Calculated properties

Within transition-state theory on rev-vdW-DF2//r2SCAN+rVV10, MoOCl4 adsorbed on α-cristobalite SiO2(101) with 4.9 Cl per nm² (1.63 nm² cell, gas at 10 Pa) (remark: not checked against measurements) is found to have a log10 of the equilibrium fractional coverage by the intact molecule, ignoring reactions (250 °C) of -9.8.
W(CO)6 adsorbed on a full inhibitor layer of aniline (bound by aniline → C6H6N* + ½ H2; 4.5 per nm²) on bare TiN(100) (1.78 nm² cell) was studied in r2SCAN+rVV10 (remark: its electronic state is in doubt), where its shortest distance from the molecule's C to an inhibitor's H equals 2.56 Å, its height of the precursor's W above the undisturbed layer's top heavy atom equals 3.9 Å and its net Bader charge of the adsorbed molecule equals -0.02 e.
Bis(tert-butylimido)bis(dimethylamido)molybdenum adsorbed on amorphous HfO2 with 6.7 OH/nm² (supercell area of 2.39 nm²) was studied in transition-state theory on HSE06-D3(BJ)//r2SCAN+rVV10 (remark: not checked against measurements; one patch of a glass that a learned potential made), where its Arrhenius activation energy of molecular desorption (250 °C) equals 1.68 eV, its log10 of the rate constant of molecular desorption in s⁻¹ (150 °C) equals 3.5, its log10 of the rate constant of molecular desorption in s⁻¹ (250 °C) equals 7.3, its log10 of the rate constant of molecular desorption in s⁻¹ (350 °C) equals 9.9 and its log10 of the rate constant of molecular desorption in s⁻¹ (450 °C) equals 11.8.
The reaction MoO2Cl2 → MoO2Cl2* (between the inhibitors) at a full inhibitor layer of ethanol (bound by EtOH → C2H5O* + ½ H2; 6.7 per nm²), less one molecule per cell, on bare tungsten(110) (supercell area of 1.48 nm²) was studied in optB88-vdW//r2SCAN+rVV10 (remark: not checked against measurements; the adsorbed precursor is ionized, so this holds only at about one per cell; the inhibitors move aside, over an unknown barrier; the reference layer relaxed to a lower form; the top may be a constrained point on the way into the layer), where its activation barrier (from the adsorbed state) equals 0.43 eV.